Within hybrid DFT (HSE06), a neutral cadmium vacancy (site 4 of 4) in Hg2Cd4S3Se3 (Pmm2) (24-atom cell, from the pure elements) (remark: doubtful: it includes the strain energy of another functional's geometry) is found to have an energy of formation of 4.91 eV.
Within hybrid DFT (HSE06), a palladium-on-rhodium substitution in Zn3RhLa2 (Pmm2) (1 in 4) is found to have a mean density of states in a window of roughly ±0.4 eV centred on E_F of 0.617 states/eV per atom.
ZnSn2PbSe3S (P1) was studied in DFT (PBEsol), where its average nearest-neighbor distance for selenium atoms equals 2.532 Å.
Within DFT (PBEsol), TaCsSBr4 (C2) is found to have a formation energy per atom of -1.31 eV/atom.
A (010)-oriented surface of In6Mg5Sr (Cmmm) (21.2 Å film) was studied in DFT (PBEsol), where its surface energy equals 0.75 J/m2.
Within DFT (PBEsol), ScTa8 (I4/mmm) is found to have a mean density of states in a window of roughly ±0.4 eV centred on E_F of 1.364 states/eV per atom.
Within BEEF-vdW, Co substituting for Pd in CaPdSi (P21/c) (1 in 8) is found to have a mean density of states in a window of roughly ±0.4 eV centred on E_F of 0.395 states/eV per atom.
Within PET-OMat-S (machine-learned potential), an iridium-on-tin substitution in SnTa3 (Pm-3n) (1 in 8) is found to have an energy of substitution of -1.44 eV.
Within DFT (r2SCAN), a (11-20)-oriented surface of PdFeLa2O6 (R-3) (11.3 Å film) (remark: not the ground state) is found to have an average distance from each atom to its closest neighbor of 2.020 Å, an extent of the slab's atomic coordinates along the surface normal of 10.59 Å and a separation of the closest pair of atoms of 1.789 Å.
A lutetium-on-titanium substitution in 1T-TiS2 (1 in 9) was studied in MACE-MPA-0+D3(BJ) (machine-learned potential), where its energy of substitution equals -0.47 eV.
Within hybrid DFT (HSE06), a neutral iodine vacancy (next to 2 K, 3 Rb and 1 Tl) in TlKRb2I4 (P2/m) (32-atom cell) is found to have a calculated largest spacing between adjacent energy levels near the Fermi level of 3.106 eV, a calculated HOMO-LUMO gap of 0.778 eV, a total magnetization of the cell of 1 μB and a largest on-site spin moment of 0.239 μB.
Within N12, AlPt4Sc2Si (Amm2) is found to have a mean density of states in a window of roughly ±0.4 eV centred on E_F of 0.359 states/eV per atom.
Within DFT (LDA), Pb2Na2S3 (C2/m) (remark: doubtful) is found to have a harmonic average of the effective mass of holes over crystal directions of 0.402 m_e.
A (010)-oriented surface of Hf5YN6 (C2/m) (9.6 Å film) was studied in DFT (r2SCAN), where its surface energy equals 3.17 J/m2.
Within DFT (PBEsol), Zn4Ca3 (C2/m) is found to have a mean density of states in a window of roughly ±0.4 eV centred on E_F of 0.681 states/eV per atom.
Within DFT (r2SCAN), a (110)-oriented surface of Fe2La2P2N (C2/m) (3.5 Å film) is found to have a mean density of states in a window of roughly ±0.2 eV centred on E_F of 0.669 states/eV per atom.
A nickel-on-copper substitution in stannite ZnCu2GeS4 (I-42m) (1 in 10) was studied in hybrid DFT (HSE06), where its calculated HOMO-LUMO gap equals 1.448 eV, its total magnetization of the cell equals 1 μB and its largest on-site spin moment equals 0.911 μB.
Within DFT (r2SCAN), Ga2AgPd8 (C2/m) is found to have a unit cell dimension a of 13.74 Å, a lattice constant b of 4.027 Å, a c-axis lattice parameter of 6.332 Å, a calculated density of 11.07 g cm⁻³, an average distance from each atom to its closest neighbor of 2.568 Å and a cell angle beta (conventional cell) of 109.9 °.
A gold-on-molybdenum substitution (site 2 of 2) in α-MoNiO4 (1 in 4) was studied in BEEF-vdW, where its total magnetization of the cell equals 6.999 μB and its largest on-site spin moment equals 1.551 μB.
Neutral interstitial tellurium in Hg4CdTe5 (I-4) (30-atom cell, from the pure elements) was studied in vdW-DF-cx (remark: doubtful: it includes the strain energy of another functional's geometry), where its energy of formation equals 1.59 eV.
Within DFT (r2SCAN), a (001)-oriented surface of Pt2Co5 (C2/m) (11.4 Å film) is found to have a mean density of states in a window of roughly ±0.2 eV centred on E_F of 0.780 states/eV per atom, a spin polarization P close to the Fermi level of -66.30 % and a largest on-site spin moment of 2.182 μB.
NbCo3C4 (Pm-3m) was studied in RPA@PBEsol (remark: doubtful: it includes the strain energy of another functional's geometry), where its formation energy per atom equals 0.57 eV/atom.
Within DFT (PBEsol), Lu2SiGeO7 (Cm) is found to have a Hill-averaged shear modulus G_H of 56.68 GPa, a Hill-averaged Young's modulus of 150.1 GPa, a Γ-point frequency of the computational cell's topmost phonon branch of 1030 cm⁻¹, an energy relative to the composition-weighted average of Lu2Si2O7 and Lu2Ge2O7 in their C2/m forms of 5.603 meV atom⁻¹, a polycrystalline Poisson's ratio ν (Hill average) of 0.324 and an isotropic aggregate V_P of 5.788 km s⁻¹.
Within DFT (PBEsol), a molybdenum-on-iridium substitution in A15 IrCr3 (1 in 8) is found to have an energy of substitution of 0.88 eV.